First-principles data

[HSE06] 10H-SiC in P3m1, No. 156: calculated minimum direct band gap = 4.194 eV; vs measured: SiC (3C, F-43m): smallest direct gap = 6.0 eV (298 K)
[PBE+U] Ba₃Eu₂Hg₅Sn in P6̄m2, No. 187: highest spin magnetic moment among all atomic sites = 6.790 μB
[PBE] CuTiN₂ in P6₃/mmc, No. 194: density of states N(E) averaged over approximately EF ± 0.2 eV = 0.717 states/eV per atom
[r2SCAN] Li₄AgCuAs₂ in R3m, No. 160: effective mass of electrons = 0.04 m0